Computed values

silicon-III, +3% uniaxial strain along [110], other dimensions held
functional: TM
calculated band gap: 0.00 eV
experiment: unstrained Si (BC8, Ia-3): band gap 0.03 eV (direct)